Computed values

IrIn3 (space group Pnma), (010) surface, 4.2 Å film
functional: HSE
remark: doubtful: it includes the strain energy of another functional's geometry
γ_surf: 1.03 J/m2

SrIn₂N₂ (space group P6₃/mmc), neutral In antisite on the Sr site, 40-atom cell
functional: HSE
calculated largest energy gap near the Fermi level: 0.394 eV
calculated highest occupied to lowest unoccupied eigenvalue gap: 0.000 eV

MgTi₂C (11-20) surface (space group R-3m), 7.7 Å film
functional: HSE
DOS within ~0.2 eV of EF: 0.653 states/eV per atom

Ti3InN (space group Cmmm), As substituting for N, 1 in 6
functional: r²SCAN
substitution energy: 3.96 eV

ZrMo2N3 (space group P63/mcm)
functional: OFR2
remark: doubtful: it includes the strain energy of another functional's geometry
formation enthalpy: -0.94 eV per atom

Y8P3S4 (space group C2/m), neutral P vacancy (site 2 of 2), 30-atom cell
functional: GGA-PBEsol
DOS within ~0.4 eV of EF: 0.408 states/eV per atom

LaCu4In (space group F-43m), K substituting for La, 1 in 4
functional: LDA
remark: doubtful: it includes the strain energy of another functional's geometry
substitution energy: 2.26 eV

Ta₃Bi₂S₆ (space group P6₃/mcm), neutral interstitial He, 44-atom cell
functional: GGA-PBEsol
DOS within ~0.4 eV of EF: 0.369 states/eV per atom